{"formula": "Pb4Se3Te (100)", "sg": "Imm2, No. 44", "case": "12.4 Å thick", "xc": "HISS+SOC", "EA [eV]": 3.90}
{"formula": "ZnCd2BeS4 (11-20)", "sg": "R3m, No. 160", "case": "3.8 Å thick", "xc": "vdW-DF2", "EA [eV]": 4.17}
{"formula": "HfMo2O8", "case": "neutral O vacancy (2-fold site) in a sheet, 33-atom cell", "xc": "TASK", "EA [eV]": 4.93}
{"formula": "In2PAs (110)", "sg": "Pmn21, No. 31", "case": "8.2 Å thick", "xc": "MGGAC", "EA [eV]": 3.96}
{"formula": "AlInSbAs (11-20)", "sg": "P3m1, No. 156", "case": "8.6 Å thick", "xc": "HISS", "EA [eV]": 3.64}
{"formula": "AlBiTe3 (001)", "sg": "P21/m, No. 11", "case": "21.4 Å thick", "xc": "HLE17", "EA [eV]": 4.66}
{"formula": "MgRb2CsBr5 (100)", "sg": "Immm, No. 71", "case": "7.9 Å thick", "xc": "HSE06", "EA [eV]": 1.83}
{"formula": "Al2CuAgS4 (100)", "sg": "I-42m, No. 121", "case": "8.0 Å thick", "xc": "r²SCAN+D3(BJ)-ATM", "EA [eV]": 4.88}
{"formula": "Zn4SSe3 (11-20)", "sg": "P3m1, No. 156", "case": "9.8 Å thick", "xc": "SCAN+rVV10", "EA [eV]": 3.64}
{"formula": "MgLa2ZrO6", "sg": "P21/c", "case": "(010) surface, 8.6 Å film", "xc": "PBEsol", "EA [eV]": 2.18}
{"formula": "Ga3InN3As (010)", "sg": "Cm, No. 8", "case": "7.0 Å thick", "xc": "PBEsol", "EA [eV]": 4.52}
{"formula": "Sb4S2SeTe3", "sg": "Cm", "case": "sheet, 1 layer", "xc": "mTASK", "remark": "doubtful", "EA [eV]": 4.56}
{"formula": "Hg2Cd2STe3 (010)", "sg": "Cm, No. 8", "case": "9.0 Å thick", "xc": "HISS", "EA [eV]": 4.03}
{"formula": "Hg2SeTe (100)", "sg": "Pmn21, No. 31", "case": "9.0 Å thick", "xc": "mBEEF", "EA [eV]": 4.45}
{"formula": "MoCaO4 (110)", "sg": "I41/amd, No. 141", "case": "10.4 Å thick", "xc": "r²SCAN+rVV10", "EA [eV]": 3.90}
{"formula": "ZnHgSeTe (100)", "sg": "Pmn21, No. 31", "case": "8.5 Å thick", "xc": "LDA", "EA [eV]": 4.11}
{"formula": "SnTiZrS6", "sg": "R3, No. 146", "case": "two-dimensional (2D) nanosheet, 2 monolayers", "xc": "TASK", "remark": "doubtful: the cells may differ in a second way, such as a distortion that only some of them made, so their differences needn't come from the stated change", "EA [eV]": 5.82}
{"formula": "LuLiTe2 (11-20)", "sg": "R-3m, No. 166", "case": "10.5 Å thick", "xc": "r2SCAN", "EA [eV]": 3.58}
{"formula": "Cs2SiH6 (11-20)", "sg": "P-3m1, No. 164", "case": "5.7 Å thick", "xc": "r2SCAN", "EA [eV]": 1.28}
{"formula": "perovskite GaLuO3 (001)", "sg": "Pnma, No. 62", "case": "10.3 Å thick", "xc": "r2SCAN", "EA [eV]": 3.26}
{"formula": "ZrS2 (100)", "sg": "P21/m, No. 11", "case": "9.6 Å thick", "xc": "EV93", "EA [eV]": 4.33}
{"formula": "HfCuNS (11-20)", "sg": "R-3m, No. 166", "case": "9.0 Å thick", "xc": "LDA", "EA [eV]": 4.53}
{"formula": "InBi3Sb2Te9", "sg": "Cm, No. 8", "case": "two-dimensional (2D) nanosheet, 2 monolayers", "xc": "HSEsol+SOC", "remark": "doubtful", "EA [eV]": 4.98}
{"formula": "VGaO3", "sg": "Cmcm", "case": "(010) surface, 12.1 Å film", "xc": "LDA+U", "remark": "not the ground state", "EA [eV]": 3.54}
{"formula": "Ca2PF (010)", "sg": "Pmmn, No. 59", "case": "6.4 Å thick", "xc": "TASK", "EA [eV]": 0.86}
{"formula": "B4 MgS (11-20)", "case": "10.1 Å thick", "xc": "HSEsol", "EA [eV]": 2.74}
{"formula": "Hg3CdMgS5 (11-20)", "sg": "R3m, No. 160", "case": "8.3 Å thick", "xc": "HSE06", "EA [eV]": 4.26}
{"formula": "Zn4CdS3Te2 (100)", "sg": "Imm2, No. 44", "case": "8.1 Å thick", "xc": "r²SCAN+D3(BJ)-ATM", "EA [eV]": 3.58}
{"formula": "Bi3SbTe6", "sg": "P21/m", "case": "(010) surface, 8.6 Å film", "xc": "HSE06", "EA [eV]": 3.91}
{"formula": "ZnCdS2 (010)", "sg": "Pmc21, No. 26", "case": "13.8 Å thick", "xc": "HISS", "EA [eV]": 3.58}
{"formula": "LaLuO3", "sg": "P3m1", "case": "(11-20) surface, 7.5 Å film", "xc": "r2SCAN", "EA [eV]": 1.04}
{"formula": "Cs2CaCl2I2", "sg": "I4/mmm", "case": "(100) surface, 13.5 Å film", "xc": "HSE03", "EA [eV]": 1.40}